crystal & space group & system & method & remark & result \\
\hline
clean Mo(110) surface & - & reaction Ru(EtCp)2 → C14H17Ru* + H* (by C-H scission; Ru(EtCp)2 = bis(ethylcyclopentadienyl)ruthenium) at a full inhibitor layer of aniline (bound by aniline → C6H6N* + ½ H2; 2.6 per nm²), supercell area of 1.54 nm² & rev-vdW-DF2//r2SCAN+rVV10 & not checked against measurements; a product has no bond to the surface, and might desorb; other bonds change too & adsorbed-product state energy with respect to the isolated reactants 0.39 eV \\
elementary step SiH₃OCH(CH₃)₂* → CH₃CH(CH₃)O* + SiH₃* over the Si termination of C49-TiSi₂(021) indexed with a < c < b & - & - & harmonic transition-state theory on RPBE//rev-vdW-DF2 & DFT didn't follow the whole path & lg(k_rev/s⁻¹) at 300 °C, site-normalised, unit coverages -4.3; log10 γ at 300 °C, γ = reaction probability per gas-surface collision -16.2 \\
isolated Zr⁰–Pb⁰ atom pair & - & zero of energy at infinitely separated atoms, lowest electronic state obtained & scalar-relativistic CCSD(T) & not checked against measurements; lacks spin-orbit coupling, which matters here & interaction energy at a separation of 1.1 Å 190.0 eV; interaction energy at a separation of 1.2 Å 127.1 eV; interaction energy at a separation of 1.3 Å 86.21 eV; interaction energy at a separation of 1.4 Å 58.84 eV; interaction energy at a separation of 1.5 Å 40.01 eV; interaction energy at a separation of 1.6 Å 26.86 eV \\
substitutional Cl on the O site in amorphous In-Zn-O (In:Zn = 1:1) & - & original O-site coordination: 1 Zn + 3 In at 1.93, 2.11, 2.13 and 2.62 Å, respectively & HISS & a learned potential made the glass; not checked against measurements; one site in one model; includes a lasting rearrangement of the glass & energy change on filling the oxygen vacancy from ½Cl₂ (charge 0 before and +1 after, Fermi level at the conduction band edge, negative if favourable) -2.99 eV; energy change on filling the oxygen vacancy from ½Cl₂ (charge +2 before and +1 after, Fermi level at the conduction band edge, negative if favourable) -3.61 eV \\
Hg replacing Al at the Σ5 [001](210) symmetrical tilt boundary of fcc Al & - & Hg at one atom per 0.18 nm² of GB, loading along the GB normal at 0 K, no Poisson relaxation, 32-site bicrystal cell, narrowest dimension 4.0 Å, GB separation 15 Å, strain from clean bicrystal length L0, σ > 0 in tension & DFT-PBEsol & not fully relaxed & σn at ε = 18% 5.0 GPa \\
cerium-doped Hf₀.₅Zr₀.₅O₂, orthorhombic, space group Pbcn (No. 60), 6.25% cation-site doping & - & polar-phase (001) in-plane lattice, ε∥ = 0%, this phase in its lowest-energy epitaxial orientation, single quasirandom Hf₁₅Zr₁₅Ce₂O₆₄ supercell & DFT-PBEsol & not checked against measurements & shortest pseudocubic lattice parameter 5.061 angstrom; intermediate pseudocubic lattice parameter 5.260 angstrom; largest of the three pseudocubic cell lengths 5.610 angstrom \\
C adsorbed on Al/Rh-terminated RhAl(110) & - & carbon coverage of 1.3 nm⁻², most stable position & RPBE on rescaled rev-vdW-DF2 geometries & the same calculation in rev-vdW-DF2 missed its lab check on pure metals & chemisorption energy of C for μ_C = E(CH₄) − 2 E(H₂) (gas-phase references, negative if exothermic) 3.30 eV \\
CHC adsorbed on Al-terminated RuAl(100) & - & - & rev-vdW-DF2 & - & q_Bader(ads) -2.07 e; adsorbate-induced work function change, one adsorbate per 1.07 nm² 0.27 eV; highest harmonic vibrational frequency of the adsorbate 2949 cm-1 \\
gaseous N2H4 & - & 10 Pa partial pressure, N₂ buffer gas at 100 Pa & unimolecular rate theory on ωB97M(2)//PBE0-D3(BJ) & the same calculation in ωB97M-V missed its lab check on main-group rates; faster routes may be missing & log10 of an upper bound on the summed rates of all one-step unimolecular decomposition channels in s⁻¹ at 100 °C -24.8; log10 of an upper bound on the summed rates of all one-step unimolecular decomposition channels in s⁻¹ at 200 °C -16.8; log10 of an upper bound on the summed rates of all one-step unimolecular decomposition channels in s⁻¹ at 300 °C -11.7; log10 of an upper bound on the summed rates of all one-step unimolecular decomposition channels in s⁻¹ at 400 °C -8.1; lower-limit temperature for total one-step unimolecular decomposition at 0.01 s⁻¹ 695 °C \\
hydrogen transfer from adsorbed CHNH₂ to the Si-terminated TiSi(210) surface (b < c < a setting) to form adsorbed CNH₂ & - & - & harmonic transition-state theory on r2SCAN+rVV10//rev-vdW-DF2 & the same calculation in rev-vdW-DF2 missed its lab check on barriers & lg(k_fwd/s⁻¹) at 200 °C 3.5; lg(k_fwd/s⁻¹) at 300 °C 5.2; lg(k_fwd/s⁻¹) at 400 °C 6.4; lg(k_rev/s⁻¹) at 300 °C, site-normalised, unit coverages 8.0 \\
amorphous SiO₂ surface with an OH density of 4.1 nm⁻² & - & reaction Ru(PhEt)(Et-chd) → Ru(PhEt)* + Et-chd (Ru(PhEt)(Et-chd) = (1-ethyl-1,4-cyclohexadiene)(ethylbenzene)ruthenium) at a full inhibitor layer of trimethoxy(propyl)silane (bound by Si(nPr)(OMe)3 + H* → SiC5H13O2* + CH4O; 2.8 per nm²), supercell area of 1.45 nm² & optB88-vdW//r2SCAN+rVV10 & not checked against measurements; crowded by its periodic images; from a constrained structure, not a true saddle; one patch of a glass that a learned potential made; the slab has a lower form & ΔE‡ (from the adsorbed state) 6.01 eV \\
a-Si₂N₂O with NH₂, OH and NH surface densities of 1.7, 3.4 and 3.4 nm⁻² & - & SiCl4 adsorbed, A = 1.18 nm², P = 10 Pa & transition-state theory on optB88-vdW//r2SCAN+rVV10 & not checked against measurements; one patch of a glass that a learned potential made; the slab has a lower form & base-10 logarithm of the equilibrium fractional coverage of the intact adsorbate at 250 °C, without reactions -7.1 \\
aqueous oxidation of the Si-B bond of SiH2(OH)-BH3⁻ (a cluster model of boron-doped silicon) by HO2⁻ & - & 3 extra explicit waters, c(etchant) = 1 mol/L, oxidation in one step & r2SCAN-D4/SMD//B3LYP-D4 & this method missed its lab check; the change with temperature is unreliable; continuum solvation is poor at so high a charge & base-10 logarithm of the per-bond Eyring rate in s⁻¹ at 80 °C and an etchant concentration of 1 mol L⁻¹ 4.7 \\
silicon & - & H_Si defect & DFT-HSE06 & - & distance between H and its nearest neighbor Si in the +1 charge state 1.50 angstrom; off-centre displacement of the H atom at charge +1 0.95 angstrom; distance between H and its nearest neighbor Si in the 0 charge state 1.50 angstrom; off-centre displacement of the H atom at charge 0 0.98 angstrom; distance between H and its nearest neighbor Si in the -1 charge state 1.57 angstrom; off-centre displacement of the H atom at charge -1 1.06 angstrom \\
a C dangling bond (backed by three Si) near the interface of Al2O3 on 4H-SiC(0001) & - & 1.0 Å into the 4H-SiC from interface 2, the C face, (000-1), of 4H-SiC against Al2O3, total charge 0, reaction: among the atoms of C• + H2, a step that breaks C-H and Al-H and forms C-H, Al-H and Al-H & r2SCAN+rVV10 & one path at one site in one model; an end point may not be fully relaxed; the path dips below its start; the same calculation in HSE06 missed its lab check & reaction energy -0.65 eV \\
Ru₂Al₃ intermetallic & I4/mmm, tetragonal & Ruᵢ defect & RPBE + dilute-defect thermodynamics & not checked against measurements & E_f,eff (low T, stoichiometric composition) 5.65 eV \\